Simulation summary

| Formula | System | Method | Remark | Result |
|---|---|---|---|---|
| the reaction SiHN(CH3)2* → N(CH3)2* + SiH* on Mo/Si-terminated tetragonal MoSi2(110) | - | harmonic transition-state theory on r2SCAN+rVV10//rev-vdW-DF2 | the same calculation in rev-vdW-DF2 missed its lab check on barriers | 200 °C forward rate constant, log10(k/s⁻¹) 6.1; 300 °C forward rate constant, log10(k/s⁻¹) 7.5; 400 °C forward rate constant, log10(k/s⁻¹) 8.4; log10 of the reverse rate constant in s⁻¹ at 300 °C, per site at unit coverages 7.0 |
| reaction AlH2(Me-amd)* → AlH(Me-amd)* + H* on Al/Cu-terminated θ-CuAl2(101) | Me-amd: N,N'-dimethylacetamidinate | harmonic transition-state theory on RPBE//rev-vdW-DF2 | no saddle, as the path falls straight to the products | 200 °C forward rate constant, log10(k/s⁻¹) 13.0; 300 °C forward rate constant, log10(k/s⁻¹) 13.1; 400 °C forward rate constant, log10(k/s⁻¹) 13.1; log10 of the reverse rate constant in s⁻¹ at 300 °C, per site at unit coverages 8.5; log10 of the reactive sticking coefficient at 300 °C -5.2 |
| reaction NiCp(NO)* → Ni(Cp)* + NO* on Ni-terminated δ-Ni2Si(100) (axes b < a < c) precovered with 4.8 I per nm² | 1.05 nm² cell | harmonic transition-state theory on r2SCAN+rVV10//rev-vdW-DF2 | the same calculation in rev-vdW-DF2 missed its lab check on clean surfaces' barriers; no saddle was found on the path; may be too fast, as any rise to the separated fragments isn't counted | 200 °C forward rate constant, log10(k/s⁻¹) 10.6; 300 °C forward rate constant, log10(k/s⁻¹) 11.2; 400 °C forward rate constant, log10(k/s⁻¹) 11.6; log10 of the probability of reaction per impinging gas molecule at 300 °C, provided the layer does not block it 0.0 |
| Co(CH2CHCH2)(CO)3* → Co(CH2CHCH)(CO)3* + H* on CoSi2(111), Si-terminated, 6.1 CH2CHCH2 nm⁻² precoverage | 1.49 nm² cell | harmonic transition-state theory on rev-vdW-DF2 | this method missed its lab check on clean surfaces' barriers; the surface itself rearranges; may be too fast, as any rise to the separated fragments isn't counted | 200 °C forward rate constant, log10(k/s⁻¹) -11.5; 300 °C forward rate constant, log10(k/s⁻¹) -7.5; 400 °C forward rate constant, log10(k/s⁻¹) -4.6; log10 of the probability of reaction per impinging gas molecule at 300 °C, provided the layer does not block it -20.8 |
| the reaction Ni(Me-amd)2* → Ni(Me-amd)* + Me-amd* on Al/Ni-terminated NiAl(110) precovered with 4.9 CN per nm² | 1.64 nm² cell, Me-amd: N,N'-dimethylacetamidinate | harmonic transition-state theory on RPBE//rev-vdW-DF2 | the saddle has no imaginary mode on a rigid slab; the barrier may be too low, as DFT didn't follow the whole path | 200 °C forward rate constant, log10(k/s⁻¹) 6.6; 300 °C forward rate constant, log10(k/s⁻¹) 7.7; 400 °C forward rate constant, log10(k/s⁻¹) 8.5; log10 of the probability of reaction per impinging gas molecule at 300 °C, provided the layer does not block it -9.9 |
| the reaction HCOOH* → HCO* + OH* on Mo(321) precovered with 3.6 N(CH3)2 per nm² | 1.11 nm² cell | harmonic transition-state theory on r2SCAN+rVV10//rev-vdW-DF2 | the same calculation in rev-vdW-DF2 missed its lab check on clean surfaces' barriers; only an estimate, as no saddle converged | 200 °C forward rate constant, log10(k/s⁻¹) 11.8; 300 °C forward rate constant, log10(k/s⁻¹) 12.0; 400 °C forward rate constant, log10(k/s⁻¹) 12.2; log10 of the reverse rate constant in s⁻¹ at 300 °C, per site at unit coverages -5.2 |
| H atom transfer from adsorbed CH2CHCH to the Al-terminated Ni2Al3(10-11) surface, leaving CHCHCH* | - | harmonic transition-state theory on RPBE//rev-vdW-DF2 | - | 200 °C forward rate constant, log10(k/s⁻¹) 1.9; 300 °C forward rate constant, log10(k/s⁻¹) 3.9; 400 °C forward rate constant, log10(k/s⁻¹) 5.3; log10 of the reverse rate constant in s⁻¹ at 300 °C, per site at unit coverages 2.0 |
| the reaction Ru(EtCp)(dmpd)* + O* → Ru(cyclo[C(CH2CH3)CCHCHCH])(dmpd)* + OH* on Ru(10-15) precovered with 5.9 O per nm² | 1.69 nm² cell, dmpd: 2,4-dimethylpentadienyl | harmonic transition-state theory on rev-vdW-DF2 | this method missed its lab check on clean surfaces' barriers; the layer rearranges into a higher form than its reference, and a lower one may exist; the barrier may be far too high, as the path may not begin at the reactant's lowest pose; the search may have missed a lower arrangement of the layer; may be too fast, as any rise to the separated fragments isn't counted | log10 of the site-normalized forward rate constant in s⁻¹ at unit coverages, 200 °C -3.2; log10 of the site-normalized forward rate constant in s⁻¹ at unit coverages, 300 °C -0.4; log10 of the site-normalized forward rate constant in s⁻¹ at unit coverages, 400 °C 1.5 |
| HCOOH* dissociation into HCO* and OH* on Rh(211) with 9.4 preadsorbed CO per nm² | 1.07 nm² cell | harmonic transition-state theory on r2SCAN+rVV10//rev-vdW-DF2 | the same calculation in rev-vdW-DF2 missed its lab check on clean surfaces' barriers; the slab's lower magnetic state isn't used | 200 °C forward rate constant, log10(k/s⁻¹) -5.7; 300 °C forward rate constant, log10(k/s⁻¹) -2.5; 400 °C forward rate constant, log10(k/s⁻¹) -0.3; log10 of the reverse rate constant in s⁻¹ at 300 °C, per site at unit coverages 0.9; log10 of the probability of reaction per impinging gas molecule at 300 °C, provided the layer does not block it -10.8 |
| the reaction Ir(CH2CHCH2)(CO)3* + O* → Ir(CH2CHCH2)(CO)2* + CO2* on Ir(211) | - | harmonic transition-state theory on r2SCAN+rVV10//rev-vdW-DF2 | the same calculation in rev-vdW-DF2 missed its lab check on barriers | log10 of the site-normalized forward rate constant in s⁻¹ at unit coverages, 200 °C 4.9; log10 of the site-normalized forward rate constant in s⁻¹ at unit coverages, 300 °C 6.2; log10 of the site-normalized forward rate constant in s⁻¹ at unit coverages, 400 °C 7.1; log10 of the reverse rate constant in s⁻¹ at 300 °C, per site at unit coverages -4.2 |
| reaction ScCp3* → ScCp2* + (Cp)* on Al/Sc-terminated Al3Sc(111) precovered with 6.9 H per nm² | 2.03 nm² cell | harmonic transition-state theory on RPBE//rev-vdW-DF2 | the surface itself rearranges; the search may have missed a lower arrangement of the layer; only an estimate, as no saddle converged; may be too fast, as any rise to the separated fragments isn't counted | 200 °C forward rate constant, log10(k/s⁻¹) 5.4; 300 °C forward rate constant, log10(k/s⁻¹) 6.6; 400 °C forward rate constant, log10(k/s⁻¹) 7.5 |
| surface step TaI5* + H* → TaI4* + HI* on the Si-terminated TaSi2(10-12) surface carrying 13.8 preadsorbed H per nm² | 1.53 nm² cell | harmonic transition-state theory on rev-vdW-DF2 | this method missed its lab check on clean surfaces' barriers; the surface itself rearranges; the layer rearranges into a higher form than its reference, and a lower one may exist; only an estimate, as no saddle converged; may be too fast, as any rise to the separated fragments isn't counted | log10 of the site-normalized forward rate constant in s⁻¹ at unit coverages, 200 °C -6.8; log10 of the site-normalized forward rate constant in s⁻¹ at unit coverages, 300 °C -3.4; log10 of the site-normalized forward rate constant in s⁻¹ at unit coverages, 400 °C -1.0 |
| reaction MoH2Cp2* → MoH2(Cp)* + (Cp)* on Si-terminated Mo5Si3(110) | - | harmonic transition-state theory on RPBE//rev-vdW-DF2 | the saddle has no imaginary mode on a rigid slab; DFT didn't follow the whole path; the reactant is unbound in this method, so this means little | 200 °C forward rate constant, log10(k/s⁻¹) 11.1; 300 °C forward rate constant, log10(k/s⁻¹) 11.5; 400 °C forward rate constant, log10(k/s⁻¹) 11.8 |
| reaction Ti(N(CH3)2)2Cl2* → Ti(N(CH3)2)2Cl* + Cl* on Al-terminated Al3Ti(110) precovered with 8.6 C per nm² | 1.4 nm² cell | harmonic transition-state theory on optB88-vdW//rev-vdW-DF2 | the same calculation in rev-vdW-DF2 missed its lab check on clean surfaces' barriers; the surface itself rearranges; the layer rearranges into a lower form than its reference; it may split as it lands; the layer has a lower arrangement that the search missed; the barrier may be too high, as the path starts above the reactants' lowest state; counts from the reactant's rearranged layer; may include a further rebuilding of the surface; the barrier may be too low, as DFT didn't follow the whole path | 200 °C forward rate constant, log10(k/s⁻¹) 7.2; 300 °C forward rate constant, log10(k/s⁻¹) 8.2; 400 °C forward rate constant, log10(k/s⁻¹) 8.9 |
| reaction Ni(CH2CHCH2)(Cp)* → Ni(cyclo[CCHCHCHCH])(CH2CHCH2)* + H* on Ni/Si-terminated NiSi(111) precovered with 7.8 Ni per nm² | 1.16 nm² cell | harmonic transition-state theory on r2SCAN+rVV10//rev-vdW-DF2 | the same calculation in rev-vdW-DF2 missed its lab check on clean surfaces' barriers; an adsorbed state may be short-lived; may be too fast, as any rise to the separated fragments isn't counted | 200 °C forward rate constant, log10(k/s⁻¹) 5.9; 300 °C forward rate constant, log10(k/s⁻¹) 7.1; 400 °C forward rate constant, log10(k/s⁻¹) 8.0 |
| reaction Al(N(CH3)2)2(hfac)* → Al(N(CH3)2)2* + hfac* on Al/Cu-terminated η2-CuAl(001) (axes b < c < a) | hfac: hexafluoroacetylacetonate | harmonic transition-state theory on rev-vdW-DF2 | this method missed its lab check on barriers; the barrier may be too low, as DFT didn't follow the whole path | 200 °C forward rate constant, log10(k/s⁻¹) 4.1; 300 °C forward rate constant, log10(k/s⁻¹) 5.6; 400 °C forward rate constant, log10(k/s⁻¹) 6.7; log10 of the reverse rate constant in s⁻¹ at 300 °C, per site at unit coverages 7.0; log10 of the reactive sticking coefficient at 300 °C 0.0 |
| elementary step TaF5* → TaF4* + F* on the Al-terminated (110) surface of Al3Ta at a preadsorbed Al coverage of 17.2 nm⁻² | 1.4 nm² cell | harmonic transition-state theory on optB88-vdW//rev-vdW-DF2 | the same calculation in rev-vdW-DF2 missed its lab check on clean surfaces' barriers; may be too fast, as any rise to the separated fragments isn't counted | 200 °C forward rate constant, log10(k/s⁻¹) 9.9; 300 °C forward rate constant, log10(k/s⁻¹) 10.3; 400 °C forward rate constant, log10(k/s⁻¹) 10.6; log10 of the reactive sticking coefficient at 300 °C 0.0 |
| the reaction Al(CH3)2Cl* + ZrF4* → Al(CH3)2ClF* + ZrF3* on Al-terminated D023-ZrAl3(110) | - | harmonic transition-state theory on r2SCAN+rVV10//rev-vdW-DF2 | the same calculation in rev-vdW-DF2 missed its lab check on barriers; only an estimate, as no saddle converged; further bonds break past the saddle | log10 of the site-normalized forward rate constant in s⁻¹ at unit coverages, 200 °C -2.2; log10 of the site-normalized forward rate constant in s⁻¹ at unit coverages, 300 °C 0.6; log10 of the site-normalized forward rate constant in s⁻¹ at unit coverages, 400 °C 2.5; log10 of the reverse rate constant in s⁻¹ at 300 °C, per site at unit coverages 5.3 |
| reaction Hf(N(CH3)2)2(NH2)(Cp)* → Hf(HN(CH3)2)(N(CH3)2)Cp(NH)* on Hf/N-terminated HfN(100) | - | harmonic transition-state theory on optB88-vdW//rev-vdW-DF2 | the same calculation in rev-vdW-DF2 missed its lab check on barriers; a much lower path may exist | 200 °C forward rate constant, log10(k/s⁻¹) -4.2; 300 °C forward rate constant, log10(k/s⁻¹) -1.1; 400 °C forward rate constant, log10(k/s⁻¹) 1.1; log10 of the reverse rate coefficient in s⁻¹ at 300 °C 5.9 |
| SiH2I2* ⟶ SiHI2* + H* on a 5.1 nm⁻² F-precovered, Si-terminated PtSi(011) surface (b < a < c) | 1.58 nm² cell | harmonic transition-state theory on r2SCAN+rVV10//rev-vdW-DF2 | the same calculation in rev-vdW-DF2 missed its lab check on clean surfaces' barriers; it may split as it lands | 200 °C forward rate constant, log10(k/s⁻¹) 8.1; 300 °C forward rate constant, log10(k/s⁻¹) 8.8; 400 °C forward rate constant, log10(k/s⁻¹) 9.4 |
| Si3H8* → SiH3SiH2SiH2* + H* on Mo3Si(110), Si-terminated, 3.7 N(CH3)2 nm⁻² precoverage | 1.35 nm² cell | harmonic transition-state theory on RPBE//rev-vdW-DF2 | the layer rearranges into a higher form than its reference, and a lower one may exist; an adsorbate has partly split; the search may have missed a lower arrangement of the layer | 200 °C forward rate constant, log10(k/s⁻¹) 9.6; 300 °C forward rate constant, log10(k/s⁻¹) 10.1; 400 °C forward rate constant, log10(k/s⁻¹) 10.5 |